DFT results

harmonic transition-state theory on rev-vdW-DF2 gives CH3CHNH* → CH3CNH* + H* on Rh(111) (remark: this method missed its lab check on barriers) a base-10 logarithm of the forward reaction rate constant in s⁻¹ at 200 °C of 10.3, a base-10 logarithm of the forward reaction rate constant in s⁻¹ at 300 °C of 10.9, a base-10 logarithm of the forward reaction rate constant in s⁻¹ at 400 °C of 11.2, a log10(k_rev/s⁻¹) at 300 °C, per site at unit coverages of 6.1 and a log10 of the reactive sticking probability at 300 °C of 0.0.
harmonic transition-state theory on rev-vdW-DF2 predicts that the surface reaction CCCHO* + O* ⟶ CCCO* + OH* on the Ru(10-15) slab (remark: this method missed its lab check on barriers) has a log10(kf/s⁻¹) at 200 °C, per site at unit coverages of -3.3, a log10(kf/s⁻¹) at 300 °C, per site at unit coverages of -0.3, a log10(kf/s⁻¹) at 400 °C, per site at unit coverages of 1.7 and a log10(k_rev/s⁻¹) at 300 °C, per site at unit coverages of 0.8.
harmonic transition-state theory on optB88-vdW//rev-vdW-DF2 predicts that the reaction Mo(OH)Cl3* + H* → MoCl3* + H2O* on Mo(110) (remark: the same calculation in rev-vdW-DF2 missed its lab check on barriers; only an estimate, as no saddle converged; further bonds break past the saddle) has a log10(kf/s⁻¹) at 200 °C, per site at unit coverages of -6.6, a log10(kf/s⁻¹) at 300 °C, per site at unit coverages of -2.8, a log10(kf/s⁻¹) at 400 °C, per site at unit coverages of -0.1 and a log10(k_rev/s⁻¹) at 300 °C, per site at unit coverages of 13.1.
harmonic transition-state theory on rev-vdW-DF2 predicts that the reaction CCHO* → CCO* + H* on Ir(211) (remark: this method missed its lab check on barriers) has a base-10 logarithm of the forward reaction rate constant in s⁻¹ at 200 °C of 7.5, a base-10 logarithm of the forward reaction rate constant in s⁻¹ at 300 °C of 8.7, a base-10 logarithm of the forward reaction rate constant in s⁻¹ at 400 °C of 9.5 and a log10(k_rev/s⁻¹) at 300 °C, per site at unit coverages of 5.2.